{"compound": "intermetallic RuZn4", "space_group": "I4/m, tetragonal", "system": "(110) surface plane, film 4.4 angstroms in thickness", "method": "HSE06", "remark": "doubtful: it includes the strain energy of another functional's geometry", "surface energy σ [J m⁻²]": 1.06}
{"compound": "SrHOBr", "space_group": "C2/m, monoclinic", "system": "S atom occupying an O lattice site (S_O), 1 of 8 replaced", "method": "PBEsol", "cell parameter a [angstrom]": 10.89, "lattice parameter b [angstrom]": 4.285, "c [angstrom]": 7.358, "average distance from the dopant site to its nearest neighbor [angstrom]": 1.356, "relative change in mean atomic volume [%]": 2.677}
{"compound": "intermetallic Ca2VIr3", "space_group": "P63/mmc, hexagonal", "system": "neutral vacant vanadium site (Va_V), 36-atom host supercell, chemical potentials taken from the elemental phases", "method": "r2SCAN", "E_f [eV]": 2.67}
{"compound": "intermetallic Ca3RhZn3", "space_group": "P-1, triclinic", "system": "Sr atom occupying a Ca lattice site (Sr_Ca) (8-fold site), 1 of 12 replaced", "method": "EV93", "density of electronic states g(E) within roughly 0.4 eV on either side of the Fermi level [states/eV per atom]": 0.599}
{"compound": "SrSnO3", "space_group": "Imma", "system": "Ca substituting for Sr, 1 in 6", "method": "SG4", "substitution energy [eV]": 0.08}
{"compound": "Ba2CuGa3Al4", "space_group": "P-4m2", "system": "neutral Ba vacancy, 30-atom cell, from the pure elements", "method": "r²SCAN+rVV10", "E_f [eV]": 3.58}
{"compound": "Pb2Mg2Se3Te", "space_group": "P1, triclinic", "system": "(010) surface plane, film 8.3 angstroms in thickness", "method": "HISS+SOC", "calculated band gap E_g [eV]": 1.75}
{"compound": "tin zinc sulfide (SnZnS2)", "space_group": "P63mc, hexagonal", "system": "atomically thin sheet, number of layers: 1", "method": "HSE06", "calculated band gap E_g [eV]": 1.50}
{"compound": "BaAu2InBi", "space_group": "I-4m2", "system": "Cd substituting for In, 1 in 5", "method": "r²SCAN+SOC", "density of electronic states g(E) within roughly 0.4 eV on either side of the Fermi level [states/eV per atom]": 0.444}
{"compound": "intermetallic NbCoAl", "space_group": "Pnma, orthorhombic", "system": "(100) surface plane, film 9.0 angstroms in thickness", "method": "PBEsol", "calculated band gap E_g [eV]": 0.00}
{"compound": "InSiTe3", "space_group": "P-31m, trigonal", "system": "atomically thin sheet, thickness of 2 layers", "method": "r²SCAN+D4", "ionization potential [eV]": 5.41}
{"compound": "Zr4PtCu", "space_group": "P4/mmm", "system": "(110) surface, 4.6 Å film", "method": "MACE-MPA-0 (machine-learned potential)", "surface energy σ [J m⁻²]": 1.48}
{"compound": "Ti3Ni5", "space_group": "P4/mmm", "system": "(110) surface, 8.7 Å film", "method": "PBEsol", "density of electronic states g(E) within roughly 0.2 eV on either side of the Fermi level [states/eV per atom]": 0.818}
{"compound": "rubidium cobalt nickel sulfide (Rb2Co2NiS4)", "space_group": "Fmmm, orthorhombic", "system": "neutral vacant Ni site (Va_Ni), supercell of 36 atoms", "method": "LDA", "M_tot per cell [Bohr magnetons]": 10, "maximum spin magnetic moment on a single atom [Bohr magnetons]": 1.073}
{"compound": "intermetallic RhAl2", "space_group": "P-62m, hexagonal", "system": "(10-10) surface plane, film 6.1 angstroms in thickness", "method": "HSE06", "density of electronic states g(E) within roughly 0.2 eV on either side of the Fermi level [states/eV per atom]": 0.402}
{"compound": "BaGeP2", "space_group": "I-42d, tetragonal", "system": "(110) surface plane, film 15.2 angstroms in thickness", "method": "r2SCAN", "ionization potential [eV]": 3.97}